| Crystal | Space group | Method | Calculated VBM–CBM gap [eV] |
|---|---|---|---|
| ordered Mg0.5Hg0.5O | P63/mmc | HSE06 | 3.20 |